First-principles data

As6CsNa15Rb2 (P31m) was studied in DFT-HSE06 (remark: doubtful: it includes the strain energy of another functional's geometry), where its mixing enthalpy with respect to P3m1 RbNa5As2 and P3m1 CsNa5As2 equals 1.983 meV per atom.